crystal & space group & method & shear modulus [GPa] & Young's modulus E [GPa] \\
\hline
MoO3·H2O & P1 & r2SCAN+rVV10 & 21 & 53 \\
CaLaSiI3 & P3m1 & r²SCAN & 7 & 17 \\
rhombohedral MgMoF6 & R-3, rhombohedral & r2SCAN+U+rVV10 & 28 & 64 \\
TiMnFeBe & F-43m & r²SCAN & 79 & 202 \\